{"formula": "extra lanthanum atom in H-free silicon oxycarbide glass containing 9% C", "case": "charge state +1, averaged over the lowest-energy site in each cell", "xc": "r2SCAN meta-GGA", "remark": "this method missed its lab check; the glass is a bond-switching model", "minimum interatomic distance to La [Å]": 2.24}
{"formula": "La dissolved interstitially in low-k organosilicate glass (SiCOH) with two CH3 groups for every three Si", "case": "charge state +2, averaged over the lowest-energy site in each cell", "xc": "r2SCAN meta-GGA", "remark": "this method missed its lab check; the glass is a bond-switching model", "minimum interatomic distance to La [Å]": 2.52}